Computed values

transition-state theory on ωB97M-V//PBE0-D3(BJ) run on gas-phase reaction BCl2(OiPr) → BCl2(OH) + propene (remark: not checked against measurements) finished: log10(k∞/s⁻¹) at 200 °C = -11.5, log10(k∞/s⁻¹) at 300 °C = -7.1, log10(k∞/s⁻¹) at 400 °C = -4.0
rev-vdW-DF2 run on CHC adsorbed on the W (110) facet finished: q_ads (Bader) = -1.44 e, work function change upon adsorption at one adsorbate per 1.14 nm² = -0.12 eV, ω_max of the adsorbate (harmonic) = 2948 cm-1
r2SCAN+rVV10 run on 6-atom Rh cluster on a single sheet of h-BN, most stable isomer not lying flat on the surface finished: shortest intracluster Rh–Rh distance = 2.31 Å, distance to the nearest surface N atom = 2.33 Å, Q_Bader of the cluster = 0.16 e, ms of the cluster (Hirshfeld, net) = 5.8 μB, adhesion energy relative to the free cluster frozen in its supported geometry (positive = bound) = 2.63 eV
B3LYP-D4/C-PCM run on aqueous cleavage of the In-N bond of [In(OH)3-NH2]⁻ (a cluster model of InN in an alkali) by F⁻, extra explicit waters: 3, etchant: 1 M, path: new group binds to the metal first (remark: this method missed its lab check; continuum solvation is poor at so high a charge; the metal has fewer neighbors than in many solids, so may react far more easily than its film; the metal may hold too few waters; ωB97M-V's barriers on metals are below measured ones) finished: Gibbs free energy at 25 °C of the upper point relative to the lower point (points taken from the ωB97M-V barrier) = 29.2 kJ/mol
r2SCAN+rVV10 run on glassy Si₂N₂O, reaction Si-N + HBr → Si-Br + H-N of one molecule with one Si-N bond, at one 1.72 Å bond picked for a low transition state, with the attacked Si bonded to 1 O and 3 N, and the leaving N to 3 Si at angles of 87° and 122° to the bond, at the transition state (remark: a learned potential made the glass; the highest of 2 saddles; the attacked bond doesn't fully break) finished: imag. freq. (rest of host fixed) = 179 cm-1, Si–N distance for the scissile bond (attacked to departing atom) = 1.75 Å, Si(attacked)–Br(molecule) distance = 3.27 Å, d(Br_molecule–H_transferred) = 1.58 Å, separation between the departing nitrogen and the hydrogen being transferred = 1.50 Å
r2SCAN-D4/SMD//B3LYP-D4 run on aqueous Ge-Sn scission with OH⁻ as the etching species (GeH₃-SnH₃ cluster for GeSn), extra explicit H2O: 3, etchant: 1 mol/L, pathway: direct, no adduct (remark: this method missed its lab check; the change with temperature is unreliable) finished: log10 of the per-bond transition state theory rate in s⁻¹ at 80 °C in 1 M etchant = -1.7
r2SCAN with HSE06 band edges run on zinc-blende AlAs [F4̄3m], Nb atom occupying an Al lattice site (remark: less sure for a partly filled d or f shell; a charge may not be stable) finished: transition level ε(+2/+1) measured from the VBM = 0.29 eV, transition level ε(+2/+1) measured down from the CBM = 1.79 eV
rev-vdW-DF2 on r2SCAN+rVV10 geometries run on one Ar atom on free-standing monolayer h-BN with a four-atom hole (one N and its three neighbours) whose 6 rim atoms are replaced by O (remark: r2SCAN+rVV10 missed its lab check on the few such cases measured; partly strain, at r2SCAN+rVV10's lattice constant) finished: energy of the penetration transition state with respect to the free gas = 1.36 eV, permeation barrier from the physisorbed state = 1.48 eV
rev-vdW-DF2 run on MoF_ads + H_ads -> Mo_ads + HF_ads on t-MoSi₂(112) (Si-terminated) (remark: the saddle is only one stage's, and another may be higher; DFT didn't follow the whole path) finished: length of the breaking Mo-F bond in the transition state = 3.32 Å, F–H distance in the transition state, forming bond = 0.95 Å, abs(ν_imag) at the TS, rigid slab = 42 cm-1, net atomic Bader charges summed over the adsorbate in the transition state = 0.05 e, zero-point vibrational energy correction to the forward reaction barrier = 0.04 eV
ωB97M-V//ωB97X-D3(BJ) run on gas-phase dissociative ionization e⁻ + Zr(OiPr) → Zr + OiPr⁺ (rearranged) + 2 e⁻ (remark: not checked against measurements; an atom's spin-orbit lowering may be too small) finished: thermochemical threshold at 0 K = 10.40 eV
binary-encounter-Bethe (BEB) theory on Hartree-Fock orbitals with an ωB97M-V threshold run on gaseous TiCl2Br2, name: dibromodichlorotitanium (remark: not checked against measurements; Hartree-Fock's electronic state may differ from DFT's) finished: σ_max (total electron-impact ionization) = 15.9 Å², electron energy at the ionization cross section maximum = 70 eV
harmonic transition-state theory on RPBE//rev-vdW-DF2 run on dissociation of adsorbed CF₃ into adsorbed CF₂ and F on Rh(211) finished: log10(k1/s⁻¹), forward step, T = 200 °C = 10.4, log10(k1/s⁻¹), forward step, T = 300 °C = 10.9, log10(k1/s⁻¹), forward step, T = 400 °C = 11.2, base-10 logarithm of the per-site reverse rate constant in s⁻¹ at 300 °C and unit coverages = 4.2
HSE06 on r2SCAN geometries run on amorphous ternary oxide containing indium and zinc in a mole ratio of 1 to 3, O atom (bonded to 2 In and 2 Zn; 3.44 Å from the defect) at an O vacancy (charge +2; the missing O was bonded to 1 In and 3 Zn; nearest metals Zn at 2.0 Å, Zn at 2.3 Å, In at 2.6 Å, Zn at 2.7 Å and Zn at 3.3 Å) (remark: such values missed their lab check; a learned potential made the glass) finished: ¹⁷O quadrupolar coupling constant C_Q = -2.08 MHz
PBEsol on rescaled r2SCAN geometries run on cubic RuSi [Pm3̄m], substrate-free layer, 0.41 nm thick, parallel to the (110) plane, thickness 2 ML, temperature 300 K, current direction [001] (remark: not checked against measurements) finished: ballistic conductance per width G/W at -0.2 eV relative to the Fermi level = 5.58 G₀/nm, ballistic conductance per width G/W at -0.1 eV relative to the Fermi level = 5.33 G₀/nm, ballistic conductance per width G/W at +0.1 eV relative to the Fermi level = 5.24 G₀/nm, ballistic conductance per width G/W at +0.2 eV relative to the Fermi level = 4.96 G₀/nm
ωB97M(2)//PBE0-D3(BJ) run on gas-phase reaction [PbMe2]2 → 2 PbMe2 (remark: not checked against measurements) finished: dissociation enthalpy at 298 K = 55.3 kJ/mol
transition-state theory on rev-vdW-DF2//r2SCAN+rVV10 run on a-Si₃N₄ with coverages of 4.3 nm⁻² for F and 4.3 nm⁻² for NH, etch step (*N)2SiF2 + HF(g) → (*N)SiF3 + *NH (HF breaking the Si-N back bond; once the site has reacted with 1 HF), Si site with initial bond lengths Si-F 1.58, 1.58 Å and Si-N 1.72, 1.74 Å, breaking the 1.72 Å bond, 1.16 nm² cell (remark: r2SCAN+rVV10 missed its lab check on barriers; its edge-sharing tetrahedra may be unusually reactive; one patch of a glass that a learned potential made; one site of one small amorphous model; the surface is metastable, as it has a lower form) finished: log10 of the elementary-step rate per free surface site in s⁻¹ from the gas at p = 1 Torr and T = 25 °C = -7.7, log10 of the elementary-step rate per free surface site in s⁻¹ from the gas at p = 1 Torr and T = 250 °C = -3.4, log10 of the elementary-step rate per free surface site in s⁻¹ from the gas at p = 1 Torr and T = 600 °C = -0.9, log10 of the forward rate constant (s⁻¹) at 25 °C, starting from the adsorbed reactant = -4.3, log10 of the forward rate constant (s⁻¹) at 250 °C, starting from the adsorbed reactant = 2.7, log10 of the forward rate constant (s⁻¹) at 600 °C, starting from the adsorbed reactant = 6.4
CCSD(T)//ωB97X-D3(BJ) run on gaseous Ag(CNMe), name: (methyl isocyanide)silver (remark: not checked against measurements) finished: vertical IP = 5.69 eV, adiabatic ionisation potential (AIP) = 5.42 eV, vertical electron affinity = 0.25 eV, electron affinity (adiabatic, anion in loosely held pieces) = 1.48 eV, vertical detachment energy (VDE) of the anion as a loosely bound fragment complex = 1.74 eV
LAK on r2SCAN geometries run on non-crystalline In–Ga–Zn oxide with [In]:[Ga]:[Zn] = 1:3:6, O atom (neighbours Ga at 1.83 Å (which has 4 O), Zn at 2.05 Å (4 O), Zn at 2.20 Å (4 O), In at 2.24 Å (5 O); 3.28 Å from the defect) at an O vacancy (charge +2; the missing O was bonded to 1 Ga and 3 Zn; nearest metals Zn at 2.1 Å, Zn at 2.4 Å, Ga at 2.5 Å, Ga at 2.9 Å and Zn at 3.2 Å) (remark: such values missed their lab check; a learned potential made the glass; the structure isn't a minimum in HSE06; includes a lasting rearrangement of the glass) finished: ¹⁷O quadrupolar coupling constant C_Q = -2.36 MHz, η (EFG) = 0.76
B3LYP-D4/C-PCM with no outer waters run on aqueous [Sn(NH3)2(H2O)2]²⁺, distorted seesaw, singlet finished: length of the Sn–ammine bond = 2.311 Å, d_min(Sn–OH2) = 2.481 Å, Sn–H2O bond length (max) = 2.503 Å
rev-vdW-DF2 on r2SCAN+rVV10 geometries run on Sn adatom on free-standing graphene with a divacancy (remark: the same calculation in r2SCAN+rVV10 missed its lab check) finished: E_ads at the most favorable site, referenced to the isolated atom, positive for binding = 3.32 eV, ΔE_min (ref. adatom on pristine sheet) = -2.85 eV
scalar-relativistic r2SCAN run on O + Ta system (two neutral atoms in free space), unrestricted formalism, lowest electronic state obtained (remark: spin-contaminated, so the true ground state's may differ) finished: 2M_S at R = 0.8 Å = 1, 2M_S at R = 1.1 Å = 1, 2M_S at R = 1.2 Å = 1, 2M_S at R = 1.3 Å = 1, 2M_S at R = 1.4 Å = 1, 2M_S at R = 1.5 Å = 1
a collision-limit estimate on ωB97M-V//PBE0-D3(BJ) run on gas-phase reaction Ta(NEt)Me3 → Ta(NEt)Me2 + Me (remark: not checked against measurements) finished: log10 of the upper-bound first-order rate constant (s⁻¹) in the high-pressure limit at 200 °C = -19.7, log10 of the upper-bound first-order rate constant (s⁻¹) in the high-pressure limit at 300 °C = -13.1, log10 of the upper-bound first-order rate constant (s⁻¹) in the high-pressure limit at 400 °C = -8.5
HSE06-D3(BJ)//r2SCAN+rVV10 run on a-SiO₂ slab with 4.1 surface OH per nm², trimethylaluminium adsorbed on a full inhibitor layer of bis(dimethylamino)dimethylsilane (bound by SiMe2(NMe2)2 + H* → SiC4H12N* + C2H7N; 2.1 per nm²), in-plane cell area 1.45 nm² (remark: not checked against measurements; one patch of a glass that a learned potential made; the slab has a lower form) finished: adsorption energy of the intact molecule, negative when bound = -1.21 eV
DFT (r2SCAN) run on cubic Hf₂Pd [Fd3̄m] finished: a = 12.408 Å
scalar-relativistic MP2 run on I + Ta system (two neutral atoms in free space), lowest state found, referenced to the free atoms (remark: not checked against measurements; lacks spin-orbit coupling, which matters here; less sure, as one determinant describes the pair poorly) finished: interatomic potential at 2 Å = 1.555 eV, interatomic potential at 2.4 Å = -2.907 eV
HISS run on InGaZnO4 [P2/m], Se on O's site, with its cations ordered, on the O site with 1 Ga + 3 In neighbours at a mean 2.15 Å, net spin 1 μB at charge +1 and 0 μB at charge 0, in a metastable form at charge +1 (remark: one charge is never the lowest (negative U); such values missed their lab check) finished: vertical optical emission energy, conduction band to defect, charge +1 before capture = 1.72 eV, E_opt (vertical), electron photoionization to the conduction band from charge 0 = 3.64 eV, vertical optical emission energy, defect to valence band, charge 0 before capture = 0.40 eV, vertical absorption energy for exciting a valence band electron to the defect at charge +1 = 2.32 eV
a collision-limit estimate on ωB97M(2)//PBE0-D3(BJ) run on the gas-phase reaction SiF3(OtBu) → SiF2(OtBu) + F (remark: not checked against measurements) finished: log10 of the upper-bound first-order rate constant (s⁻¹) in the high-pressure limit at 200 °C = -57.3, log10 of the upper-bound first-order rate constant (s⁻¹) in the high-pressure limit at 300 °C = -44.2, log10 of the upper-bound first-order rate constant (s⁻¹) in the high-pressure limit at 400 °C = -35.0
DFT (r2SCAN) run on amorphous In-Ga-Zn oxide (In:Ga:Zn = 1:4:1), Ga atom (neighbours O at 1.82, 1.86, 1.88 and 1.88 Å; nearest metal Ga at 2.82 Å; 4.3 Å from the defect) at an O vacancy (charge +1; the missing O was bonded to 1 In and 3 Ga; nearest metals Ga at 1.8 Å, Ga at 2.1 Å, Ga at 2.5 Å, In at 2.5 Å and Ga at 3.2 Å) (remark: a learned potential made the glass; this form is never the stable one in HSE06) finished: integrated s spin density within the atom's PAW sphere = 0.001 electrons, p-orbital spin population in the atom's PAW sphere = 0.001 electrons, local d spin magnetization in the PAW sphere = 0.001 electrons
ωB97X-D3(BJ) run on gaseous W(CF3)Cl5⁺, doublet, cation of: pentachloro(trifluoromethyl)tungsten finished: Hirshfeld charge on W = 0.59 e, Hirshfeld charge on the CF₃ group = 0.18 e, least positive Hirshfeld charge at a single Cl center = 0.02 e, most positive stockholder (Hirshfeld) charge of any Cl atom = 0.13 e, Hirshfeld spin on W = 0.10, net spin population on the trifluoromethyl moiety from Hirshfeld partitioning = 0.77
r2SCAN with semicore states run on non-crystalline Ga₂O₃, Ga atom (bonded to 5 O at 1.83 to 2.06 Å), quenched structure 3, no defects (remark: such values missed their lab check; a learned potential made the glass) finished: ⁷¹Ga NMR quadrupolar coupling parameter C_Q = -12.0 MHz
r2SCAN on HSE06 geometries run on rock-salt MgO, C atom occupying an O lattice site, charge +2, spin 1, about C2v symmetry, nucleus: O with 1 C at 1.39 Å and 4 Mg at 1.96 to 2.38 Å, 1.39 Å from the atom with the most spin (remark: this charge is never the stable one; in a test radical the isotropic part was over 25% off the all-electron value) finished: ¹⁷O isotropic hyperfine coupling constant = -24.2 MHz, A_dip(¹⁷O) (A∥ = A_iso + 2A_dip) = 10.6 MHz
r2SCAN+rVV10//rev-vdW-DF2 run on dissociation of adsorbed CH₃C(CH₂)NCCHN into adsorbed CH₃C(CH)NCCHN and H on the Al/Co-terminated CoAl(110) surface (remark: the same calculation in rev-vdW-DF2 missed its lab check; the slab's lower magnetic state isn't used) finished: activation energy (Ea) relative to the adsorbed reactant state = 0.24 eV